Calculated properties

When Cu2AuSi in Pnma, #62 is calculated with r²SCAN, the E_form is 0.0 eV atom⁻¹. When FePSe in P2_1/c, #14 is calculated with r²SCAN shifted to the HSE06 gap, the computed offset of the absorption onset above the band gap is 0.08 eV, the absorption threshold for vertical transitions at α = 10 μm⁻¹ is 2.23 eV, the α_direct at λ = 589 nm is 0.00 per μm and the ideal solar cell efficiency for a 0.5 μm thick absorber with direct absorption only is 18.6 %. We ran r²SCAN on Zr2Cu4As5 in I4/mmm, #139 and found that its unscreened Drude plasma energy is 3.70 eV, its minimum Drude plasma frequency over polarization directions is 1.74 eV, its lowest-energy plasmon is 18.20 eV, its plasmonic FOM (−Re ε/Im ε) at 633 nm is 0.10, its total solar absorptance of an opaque surface is 41 % and its visible light transmittance of a 10 nm film is 24 %. We ran r²SCAN+rVV10 on Sr8P5Br in I-4, #82 and found that its in-plane (ab) hole effective mass is 0.93 mₑ and its m*h,∥c is 1.2 mₑ.